Within DFT-r2SCAN, MgAgAu14 in P4/mmm is found to have a free-carrier plasma energy without interband screening of 7.45 eV, a lowest principal unscreened plasma frequency of 7.38 eV, a localized surface plasmon resonance quality factor −ε_1/ε_2 at 633 nm of 4.7, a solar absorptance of an opaque sample of 20 %, a daylight transmittance of a 10 nm film of 61 % and a width of the photon-energy range with hyperbolic dispersion of 0.00 eV.